Calculated properties

orthorhombic perovskite-structured yttrium orthoaluminate (100) with a molybdenum(110) overlayer by r²SCAN+rVV10 -> vertical distance across the interface 1.86 Å
Sr(111) on ZrO2(−111) (baddeleyite structure) by r²SCAN+rVV10 -> vertical distance across the interface 1.62 Å
BaO-terminated cubic perovskite-structured barium stannate (001) with an iron(110) overlayer by r²SCAN+rVV10 -> vertical distance across the interface 2.45 Å
orthorhombic perovskite-structured yttrium orthoaluminate (001) with a ruthenium aluminide (110) overlayer by r²SCAN+rVV10 -> vertical distance across the interface 1.74 Å